Computed values

- Al4PAs3 (space group Pmm2): GGA-PBEsol (remark: doubtful) average high-frequency dielectric constant 9.266, long-wavelength refractive index n_∞ averaged over polarisation directions 3.044
- ZrTi3Si8 (space group Cm): GGA-PBE DOS near E_F (about ±0.4 eV) 0.275 states/eV per atom
- indium gallium aluminum arsenide (InGa3Al2As6) (space group P3m1): GGA-PBE V/N 25 A^3/atom
- In2SeS (space group Pmn21): GGA-PBEsol V/N 24 A^3/atom